Calculated properties

Q: What does HSE06 on r2SCAN geometries give for MgZnO2 (Pmc21) with Al on 12.5% of the Zn sites (2.6×10²¹ cm⁻³) (ordered alloy, periodic array of neutral dopants, at the undoped r2SCAN lattice, no spin-orbit coupling) (remark: not checked against measurements)?
A: The Ω_cell × rms electron–dopant matrix element Mkk′ for k and k′ 0.96 Å⁻¹ apart at 1.88 eV from the band edge is 19 eV Å³.